Calculated properties

Within r2SCAN, against HSE06's band edges, Rh incorporated on the Si sublattice (Rh_{Si}) in cubic perovskite strontium metasilicate is found to have a donor ionisation energy (E_C − E_D) of 3.73 eV.